Calculated properties

[transition-state theory on optB88-vdW//r²SCAN+rVV10] amorphous SiO2 with 4.1 OH per nm², reaction OH* + toluidine → C7H8N* + H2O (toluidine = p-toluidine), 1.45 nm² cell, gas at 10 Pa (remark: r2SCAN+rVV10 missed its lab check on sticking probabilities; one patch of a glass that a learned potential made; the slab has a lower form): base-10 logarithm of the per-site net rate in s⁻¹ at 150 °C, assuming no competing reactions = -7.9, base-10 logarithm of the per-site net rate in s⁻¹ at 250 °C, assuming no competing reactions = -6.0, base-10 logarithm of the per-site net rate in s⁻¹ at 350 °C, assuming no competing reactions = -5.4, base-10 logarithm of the per-site net rate in s⁻¹ at 450 °C, assuming no competing reactions = -4.9